DFT results

When NaBaScBr6 (space group P-31c) is calculated with r²SCAN+rVV10 shifted to the HSE06 gap, the onset of direct absorption at 1 per μm is 4.74 eV, the calculated onset above band gap is 0.04 eV, the onset of direct absorption at 10 per μm is 4.78 eV, the direct absorption at 589 nm is 0.00 per μm and the efficiency of an ideal solar cell 0.5 μm thick by direct absorption is 0.0 %.
We ran DFT (r2SCAN) on triclinic Sn2CoDy (space group P-1) and found that its volume is 22 Å³/atom.
We ran DFT (r2SCAN) on monoclinic Tc2Rb5O6 (space group C2/c) and found that its energy of formation is -1.6 eV/atom.
When tetragonal Ni4CoSc5 (space group P4/mmm) is calculated with DFT (r2SCAN), the resistivity times mean free path along worst axis is 26.7 ×10⁻¹⁶ Ω m².
We ran DFT (r2SCAN) on MgPtSi (space group Pnma) and found that its states at Fermi level with spin-orbit coupling is 0.27 per eV per atom and its cohesive energy with spin-orbit coupling is 4.59 eV/atom.
We ran r²SCAN+U on monoclinic V2Gd5O12 (space group C2) and found that its mean Bader basin volume (Gd) is 14.6 Å³, its mean Bader basin volume (V) is 6.6 Å³ and its mean Bader basin volume (O) is 13.9 Å³.
When tetragonal Pt4IrRh4 (space group I4/mmm) is calculated with DFT (r2SCAN), the unscreened plasma energy of free electrons is 7.39 eV, the plasmonic quality −ε1/ε2 at 633 nm is 1.1, the sunlight absorbed by an opaque piece is 18 %, the daylight through a 10 nm film is 12 %, the width of hyperbolic range is 0.00 eV and the mean interband ε2 from 800 to 2500 nm is 62.
When trigonal GaIrNi (space group P3m1) is calculated with DFT (r2SCAN), the bulk modulus is 232 GPa.
When Sr2CmO4 (space group Pbam) is calculated with hybrid DFT (HSE06), the calculated band gap is 1.8 eV.
We ran hybrid DFT (HSE06) on cubic Ag2Pd6S (space group Fm-3m) and found that its calculated band gap is 0.0 eV.
When tetragonal CrCmO4 (space group I4122) is calculated with r²SCAN+U shifted to the HSE06 gap, the refractive index at long wavelengths is 2.31, the electronic permittivity is 5.32, the refractive index at 589 nm is 2.90, the birefringence at long wavelengths is 0.163, the birefringence at 589 nm is 0.173 and the onset of direct absorption at 1 per μm is 2.29 eV.
When C6H16O4SSn (space group P-1) is calculated with hybrid DFT (HSE06), the calculated least direct gap is 6.27 eV, the calculated band gap with spin-orbit coupling is 6.17 eV and the calculated least direct gap with spin-orbit coupling is 6.27 eV.
When monoclinic Cu2Pt5Pd2 (space group C2/m) is calculated with DFT (r2SCAN), the unscreened plasma energy of free electrons is 4.56 eV, the least unscreened plasma energy over polarisations is 3.79 eV, the plasmonic quality −ε1/ε2 at 633 nm is 0.87, the sunlight absorbed by an opaque piece is 25 %, the daylight through a 10 nm film is 20 % and the width of hyperbolic range is 0.00 eV.
We ran DFT (r2SCAN) on rhombohedral InPdRh2Sc4 (space group R-3m) and found that its plasma frequency is 4.72 eV, its rms Fermi velocity is 5.38 ×10⁵ m/s, its resistivity times mean free path is 12.5 ×10⁻¹⁶ Ω m², its lowest plasma frequency is 4.39 eV, its highest plasma frequency is 4.88 eV and its resistivity times mean free path along best axis is 11.7 ×10⁻¹⁶ Ω m².
We ran r²SCAN+rVV10 shifted to the HSE06 gap on CsBaPuCl6 (space group P-31c) and found that its onset of direct absorption at 1 per μm is 6.06 eV, its calculated onset above band gap is 2.35 eV, its onset of direct absorption at 10 per μm is 6.33 eV, its direct absorption at 589 nm is 0.00 per μm and its efficiency of an ideal solar cell 0.5 μm thick by direct absorption is 0.0 %.
We ran r²SCAN+rVV10 shifted to the HSE06 gap on RbK3In2Cl6 (space group C2/m) and found that its onset of direct absorption at 1 per μm is 4.27 eV, its calculated onset above band gap is 0.07 eV, its onset of direct absorption at 10 per μm is 4.43 eV, its direct absorption at 589 nm is 0.00 per μm and its efficiency of an ideal solar cell 0.5 μm thick by direct absorption is 0.0 %.